With AM05, we obtain for CaMgPH (R-3m) an electron effective mass of 0.47 m₀. With PBEsol+D3, we obtain for GaInS3 (Cmc2_1) ((010) biaxial strain, ε = -2.4%) an electron effective mass of 0.23 m₀.